Calculated properties

FeV₄O₁₂ (P1, No. 1) / r2SCAN+U / elastic constant C44 20.9 GPa / elastic constant C55 25.6 GPa / elastic constant C66 26.4 GPa / elastic constant C14 -1.3 GPa / elastic constant C15 -1.2 GPa / elastic constant C16 -0.6 GPa
C12H16OSi (P21) / r2SCAN+rVV10 shifted to the HSE06 gap / refractive index extrapolated to infinite wavelength 1.70 / high-frequency dielectric constant ε_∞ 2.91 / refractive index at 589 nm 1.74 / long-wavelength Δn 0.138 / birefringence Δn at 589 nm 0.167 / constringence 28
FeCrN₂ (I4̄2d, No. 122) / r²SCAN / mean imaginary part of the interband dielectric function from 800 to 2500 nm 19
YAgSeS (P2₁, No. 4) / r2SCAN + spin-orbit coupling / valence-band spin-splitting energy 0.00 meV / linear-in-k valence-band spin-splitting parameter 0.07 eV Å / spin splitting of the conduction band 0.00 meV
La₆RhCl₁₁ (C2/m, No. 12) / r2SCAN+rVV10 shifted to the HSE06 gap / refractive index at 589 nm for light polarized at 41° to a 1.92 / refractive index at 589 nm at 47° to the c axis 2.17 / b-axis refractive index at 589 nm 2.66
In₆I₅Cl (C2/m, No. 12) / r2SCAN+rVV10 / 5s orbital population per In atom (occupied states) 1.9 / occupied In 5s band center relative to the valence band maximum -3.57 eV / 5p orbital population per In atom (occupied states) 1.0 / 5p orbital population per I atom (occupied states) 5.2 / occupied I 5p band center relative to the valence band maximum -2.87 eV / 3p orbital population per Cl atom (occupied states) 5.4
NbRuB (Pmma, No. 51) / r²SCAN / shortest B–B distance 1.91 Å / shortest Ru–B bond length 2.22 Å / shortest Nb–B bond length 2.37 Å
Rb₂Pu₂SnSe₆ (C2/m, No. 12) / r2SCAN+rVV10 / on-site magnetic moment m_Pu 4.80 Bohr magnetons / on-site magnetic moment m_Sn 0.04 Bohr magnetons